surface obtained by adding 7.6 F atoms per nm² to bare Mo(100), recoil ejection of MoF from the surface, MoF with its shared ligands kicked outward normal to the surface, its Mo bonded to 9 surface Mo and 1 surface F atoms, its F atoms making 1 bonds to surface Mo, Mo 1.52 Å under the uppermost atom, 0.79 nm², 0 K, one run at 8.575 eV recoil | r2SCAN molecular dynamics | restoring force on MoF at 15.12 fs: 5.62 eV/Å | restoring force on MoF at 32.21 fs: 2.99 eV/Å | restoring force on MoF at 51.55 fs: 1.74 eV/Å | restoring force on MoF at 74.42 fs: 1.48 eV/Å | restoring force on MoF at 100.57 fs: 1.06 eV/Å | restoring force on MoF at 129.99 fs: 0.71 eV/Å